Calculated properties

At the DD-r2SCAN level, Mg on Hf's site next to Sn on Hf's site in monoclinic HfO2 (P21/c) (in its lowest form at each charge) (remark: its two charges lie on unlike sites or axes; not checked against measurements) shows a (0/2−) thermodynamic transition level above the valence band edge of 1.80 eV, a ∂(ε(0/-2) − E$_{VBM}$)/∂P of 12 meV/GPa and a pressure coefficient of E$_{C}$ − ε(0/-2) of -4 meV/GPa.
According to r2SCAN meta-GGA, a V$_{Si}$-P$_{Si}$ pair in 4H-SiC (Si(h) and Si(k) sites, total magnetization 2 μ_B (q = -1) and 1 μ_B (q = -2)) (remark: this method missed its lab check) has a (−/2−) thermodynamic transition level above the valence band edge of 1.96 eV and a (−/2−) thermodynamic transition level below the conduction band edge of 0.64 eV.
In the lab, GaAs (F-43m) shows a defect level below the conduction band of 0.83 eV (for O, deep donor) and a defect level below the conduction band of 0.17 eV (for O, donor). According to HISS, an O$_{As}$ center in GaAs (net spin moment: 0 μB for charge +1, 1 μB for charge 0) (remark: one charge is never the lowest (negative U); this method missed its lab check) has a (+/0) thermodynamic transition level above the valence band edge of 1.25 eV and a (+/0) thermodynamic transition level below the conduction band edge of 0.47 eV.
At the DD-r2SCAN level, W on Hf's site next to Y on Hf's site in HfZrO4 (Pc) (an ordered alloy, in its lowest form at each charge) (remark: not checked against measurements) shows a (+/0) thermodynamic transition level above the valence band edge of 3.55 eV, a ∂(ε(+1/0) − E$_{VBM}$)/∂P of 3 meV/GPa and a pressure coefficient of E$_{C}$ − ε(+1/0) of 10 meV/GPa.
At the r2SCAN meta-GGA level, a P$_{Ge}$ center in α-quartz GeO$_{2}$ (P3$_{1}$21) (net spin moment: 1 μB for charge 0, 0 μB for charge -1) (remark: one charge is never the lowest (negative U); this method missed its lab check) shows a (0/−) thermodynamic transition level above the valence band edge of 3.29 eV and a (0/−) thermodynamic transition level below the conduction band edge of 0.92 eV.
According to HISS, a Cl$_{i}$-Bi$_{Si}$ pair in Si (net spin moment: 0 μB for charge +2, 1 μB for charge +1) (remark: one charge is never the lowest (negative U); the pair isn't bound at some charges; this method missed its lab check) has a (2+/+) thermodynamic transition level above the valence band edge of 0.94 eV and a (2+/+) thermodynamic transition level below the conduction band edge of 0.48 eV.
At the r2SCAN+rVV10 with HSE06 band edges level, a Bi$_{Se}$ center in rhombohedral InSe (lattice site of multiplicity 3 and Wyckoff letter a, bonded to 3 In, bond lengths averaging 2.65 Å) (remark: spin-orbit coupling matters here, and is left out; this method missed its lab check) shows a (0/−) thermodynamic transition level above the valence band edge of 0.11 eV and a (0/−) thermodynamic transition level below the conduction band edge of 1.05 eV.
According to DD-RSH-CAM, Ca on Ti's site in rhombohedral BaTiO3 (R3m) has a (0/2−) thermodynamic transition level above the valence band edge of 1.55 eV and a (0/2−) thermodynamic transition level below the conduction band edge of 3.64 eV.